Simulation summary

hexagonal gallium(III) nitride in P63mc, Na_Ga at the perfect basal screw dislocation, Burgers vector 1/3⟨11-20⟩, line along ⟨11-20⟩, core structure: shuffle set, in the middle of a six-membered ring, one defect per 12.7 Å of line
functional: DFT-r2SCAN
remark: this method missed its lab check in Si
defect–dislocation binding energy at EF = EV + 0.16 eV, positive for attraction: 2.03 eV
defect–dislocation binding energy at EF = EV + 2.15 eV, positive for attraction: 1.57 eV

Si in Fd-3m, Pt on Si's site at the Frank partial of vacancy type, Burgers vector 1/3⟨111⟩, line along ⟨110⟩, fault plane (111), core structure: 5/7 ring, with every atom fourfold, one defect per 15.4 Å of line
functional: HSE06 on r²SCAN geometries
remark: the same calculation in r2SCAN missed its lab check
defect–dislocation binding energy at EF = EV + 0.17 eV, positive for attraction: 1.50 eV
defect–dislocation binding energy at EF = EV + 0.92 eV, positive for attraction: 1.93 eV

cubic silicon carbide in F-43m, interstitial O at the C-core 90° Lomer dislocation, Burgers vector 1/2⟨110⟩, line along ⟨110⟩, glide plane (001), core structure: 5/7 ring, one defect per 12.3 Å of line
functional: HSE06 on r²SCAN geometries
remark: the same calculation in r2SCAN missed its lab check in Si; the crystal between the cell's cores is strongly sheared
Eb to the dislocation (q = 0, Eb > 0 attractive): 4.20 eV

cubic gallium(III) arsenide in F-43m, O_i at the Ga-terminated core of the 30° Shockley partial, Burgers vector 1/6⟨112⟩, line along ⟨110⟩, glide plane (111), core structure: glide set, with its core atoms paired along the line, one defect per 16.0 Å of line
functional: DFT-r2SCAN
remark: this method missed its lab check in Si
defect–dislocation binding energy at EF = EV + 0.18 eV, positive for attraction: 1.44 eV
defect–dislocation binding energy at EF = EV + 0.88 eV, positive for attraction: 1.44 eV